First-principles data

TaNiB in Cmcm | r²SCAN | density of states within about 0.2 eV of the Fermi level 0.324 states/eV per atom
Mg6MnAs2 in No. 189, -0.75% uniaxial strain along [0001] | PBEsol | density of states within about 0.2 eV of the Fermi level 0.604 states/eV per atom | spin polarisation near the Fermi level -50.77 % | largest spin moment on one atom 3.401 μB | orbital moment of the most magnetic element 0.033 μB | energy relative to the unstrained cell 0.196 meV/atom | uniaxial stress, positive in tension -0.404 GPa
LaPd3B in Pm-3m | PBEsol+SOC | density of states within about 0.2 eV of the Fermi level 0.865 states/eV per atom
Cu3Ga in Pm-3m | AM05 | density of states within about 0.2 eV of the Fermi level 0.287 states/eV per atom | mean Fermi velocity 10.86 10⁵ m/s